Simulation summary

| compound | space group | case | theory | remark | result |
|---|---|---|---|---|---|
| β-lithium hexafluorovanadate(III) | - | neutral antisite vanadium on the Li sublattice (site 5 of 5), 60-atom supercell | r²SCAN | - | total spin moment per cell 16 μ_B; largest single-site spin moment (m_max) 2.236 μ_B |
| KCdCO3F | No. 188 | N atom occupying an O lattice site (N_O), 1 in every 18 substituted | LDA | - | total spin moment per cell 1 μ_B; largest single-site spin moment (m_max) 0.653 μ_B |
| IrNi7 | No. 225 | In atom occupying an Ir lattice site (In_Ir), 1 in every 4 substituted | rev-vdW-DF2 | doubtful | total spin moment per cell 18.16 μ_B |
| Rb2CoI4 | No. 11 | neutral native Co interstitial (Co_i), 28-atom supercell | r²SCAN | - | total spin moment per cell 13 μ_B; largest single-site spin moment (m_max) 2.450 μ_B |
| Ga5AlN6 | No. 25 | Hg atom occupying a Ga lattice site (Hg_Ga) (site 1 of 3), 1 in every 20 substituted | HSE06 | doubtful | total spin moment per cell 0.500 μ_B; largest single-site spin moment (m_max) 0.160 μ_B |
| Sc2Ga2GeO8 | No. 12 | neutral Sc vacancy (V_Sc), 26-atom supercell | PBEsol | - | total spin moment per cell 3 μ_B; largest single-site spin moment (m_max) 0.770 μ_B |
| Al4PAs3 | Pmn21 | neutral As vacancy (site 3 of 3), 32-atom cell | r²SCAN | doubtful | total spin moment per cell 0.500 μ_B; largest single-site spin moment (m_max) 0.075 μ_B |
| BaLaMnNbO6 | No. 1 | neutral O vacancy (V_O) (site 1 of 6), 30-atom supercell | AM05 | not the ground state; doubtful | total spin moment per cell 13 μ_B; largest single-site spin moment (m_max) 4.289 μ_B |
| Ba4SrAu2O8 | No. 139 | neutral native Sr interstitial (Sr_i), 30-atom supercell | PBEsol | doubtful: the moment doesn't fit the electron count, so bands are partly filled on this k-mesh | total spin moment per cell 0.518 μ_B; largest single-site spin moment (m_max) 0.093 μ_B |
| chalcopyrite cadmium tin arsenide | - | Mn atom occupying a Cd lattice site (Mn_Cd), 1 in every 8 substituted | AK13 | - | total spin moment per cell 5.006 μ_B; largest single-site spin moment (m_max) 4.376 μ_B |
| InMnVF6 | No. 149 | neutral native Mn interstitial (Mn_i), 27-atom supercell | r2SCAN+rVV10 | - | total spin moment per cell 28 μ_B; largest single-site spin moment (m_max) 4.502 μ_B |
| V5S8 (pentavanadium octasulfide) | No. 12 | B atom occupying a S lattice site (B_S) (site 2 of 3), 1 in every 16 substituted | LDA | doubtful: the moment doesn't fit the electron count, so bands are partly filled on this k-mesh | total spin moment per cell 5.436 μ_B; largest single-site spin moment (m_max) 1.718 μ_B |
| Sr2MnZnO2S2 | No. 8 | Hg atom occupying a Zn lattice site (Hg_Zn), 1 in every 4 substituted | SOGGA | - | total spin moment per cell 0.000 μ_B; largest single-site spin moment (m_max) 4.074 μ_B |
| orthorhombic BeSiN2 | Pna21 | Nb substituting for Si, 1 in 8 | optB88-vdW | - | total spin moment per cell 1 μ_B; largest single-site spin moment (m_max) 0.738 μ_B |
| Zr3GeO8 | I-42m | Cu substituting for Ge, 1 in 4 | r2SCAN+rVV10 | - | total spin moment per cell 3 μ_B; largest single-site spin moment (m_max) 1.087 μ_B |
| ScCu2O4 | C2/c | Zr substituting for Sc, 1 in 4 | LDA | - | total spin moment per cell 0.007 μ_B; largest single-site spin moment (m_max) 0.006 μ_B |